Computed values

RPBE//rev-vdW-DF2 predicts that SiCl4 on Ni(111) (remark: the same calculation in rev-vdW-DF2 missed its lab check) has an adsorption energy E_ads (negative = bound) of 0.34 eV and a formation energy w.r.t. HCl(g) + SiH4(g) + H2(g) of -2.41 eV.

RPBE//rev-vdW-DF2 gives adsorbed Rh(CH2CHCH2)3 on Rh(111) with preadsorbed N at 3.8 atoms/nm² (A = 1.57 nm²) (remark: the same calculation in rev-vdW-DF2 missed its lab check on clean surfaces; it may split as it lands; it binds differently on the clean surface) an adsorption energy penalty vs. the clean surface (positive = weaker binding) of -0.33 eV.

HSE06 on r2SCAN geometries gives an O atom (of a hydroxyl; neighbours Ga at 1.98 Å (which has 5 O), In at 2.11 Å (4 O); H at 0.984 Å; 0.98 Å from the defect) at interstitial H (charge -1; as a hydroxyl; nearest metals Ga at 2.4 Å, In at 2.6 Å, Ga at 2.6 Å, Ga at 2.9 Å and In at 3.2 Å) in indium gallium oxide (amorphous, 1 In per 5 Ga) (remark: such values missed their lab check; a learned potential made the glass; metals trap two of the electrons, and in HSE06 such forms are almost never as stable as charge +1; includes a lasting rearrangement of the glass; the sign means little, as η is near 1) a ¹⁷O quadrupolar coupling constant C_Q of -5.37 MHz and an EFG tensor asymmetry of 0.98.

PBE0-D3(BJ)//ωB97X-D3(BJ) gives the gas-phase ligand exchange TiH(N(CH3)2)2Cl + SiH4 → TiH2(N(CH3)2)2 + SiH3Cl (remark: not checked against measurements; a lower saddle may exist; one step's saddle wasn't found in DFT) a ΔH_TS (298 K, singlet, step 1 of 2, vs. separated reactants) of 105.5 kJ mol⁻¹.

HSE06 on r2SCAN geometries predicts that an O atom (bonded to 4 Zn at 1.93 to 2.05 Å) in indium zinc oxide (amorphous, 1 In per 5 Zn) (undefected host, quenched structure no. 3) (remark: such values missed their lab check; a learned potential made the glass) has a ¹⁷O quadrupolar coupling constant C_Q of -0.86 MHz.

HISS predicts that H interstitial in an amorphous In-Ge mixed oxide (In:Ge = 5:1 by moles of metal) (Fermi level at the conduction band edge, relative to ½H2) (remark: a learned potential made the glass; not checked against measurements) has a standard deviation across samples of the minimum formation energy over all sites, charge +1 of 0.28 eV and a standard deviation among samples of the energy of formation at the energetically most favourable site for charge -1, considering only hydridic H at charge -1 of 0.21 eV.

r2SCAN gives a Ga atom (bonded to 5 O; 3.91 Å from the defect) at an O vacancy with one H 2.2 Å away (charge -1; as H on metal; the missing O was bonded to 2 Ga and 1 Zn; the metals nearest to the vacant site are Ga at 1.6 Å, Ga at 1.7 Å, Zn at 2.4 Å, Ga at 3.0 Å and Ga at 3.1 Å) in gallium zinc oxide (amorphous, 5 Ga per 1 Zn) (remark: not checked against measurements; a learned potential made the glass; metals trap two of the electrons; without the cell's charged background, about 0.2 eV higher per unit of positive charge; with the core hole its sign may differ) an initial-state Ga 1s core-level binding energy shift relative to the Ga average in the defect-free film of 0.19 eV and an initial-state Ga 1s core-level binding energy shift relative to the same atom in the defect-free structure of 0.03 eV.

DD-PBE0 on HSE06 geometries predicts that Y on Al's site next to a vacancy of N in wurtzite AlN (P63mc) (charge 0, spin 1/2, about Cs symmetry, nucleus: Y with 4 N at 2.16 to 2.85 Å, part of the defect and with the most spin) (remark: hardly checked against measurements for such a metal; the orbital term is left out, and may be large; the isotropic part lacks core polarization) has an isotropic HFCC of ⁸⁹Y of -6.12 MHz and an anisotropic ⁸⁹Y hyperfine parameter b (A∥ = a + 2b) of -6.56 MHz.